First-principles data

hexagonal barium magnesium iridium oxide (Ba2MgIrO6) (space group P63mc, No. 186); r²SCAN; shear modulus: 58 GPa; Young's modulus: 145 GPa
Sr5CaRu3H18 (space group Imm2); r²SCAN; shear modulus: 35 GPa; Young's modulus: 87 GPa
Ti2SiN4 (space group Fd-3m); r²SCAN; shear modulus: 172 GPa; Young's modulus: 426 GPa
Ba2Ti3Sb4 (space group Ibam); r²SCAN; shear modulus: 19 GPa; Young's modulus: 49 GPa
monoclinic Al1 B2 In1 O6 (space group C2, No. 5); r²SCAN; shear modulus: 79 GPa; Young's modulus: 207 GPa
tetragonal calcium cadmium oxide (Ca2CdO3) (space group I4/mmm, No. 139); r2SCAN+rVV10; shear modulus: 75 GPa; Young's modulus: 188 GPa
tetragonal intermetallic MnPd4Pt4 (space group I4/mmm, No. 139); r²SCAN; shear modulus: 69 GPa; Young's modulus: 187 GPa
cubic As2 Te3 (space group I213, No. 199); r²SCAN; shear modulus: 1 GPa; Young's modulus: 1 GPa